{"formula": "SrMgO2", "sg": "Pnma, no. 62", "xc": "DFT-r2SCAN", "modulus of rigidity [GPa]": 47, "Young modulus [GPa]": 113}
{"formula": "UGaGe2", "sg": "P4/mmm, no. 123", "xc": "DFT-r2SCAN", "modulus of rigidity [GPa]": 59, "Young modulus [GPa]": 145}
{"formula": "Na3SnSb3", "sg": "P21/c", "xc": "r²SCAN+rVV10", "modulus of rigidity [GPa]": 6, "Young modulus [GPa]": 16}
{"formula": "perovskite CaHfO3", "xc": "r²SCAN+rVV10", "modulus of rigidity [GPa]": 102, "Young modulus [GPa]": 256}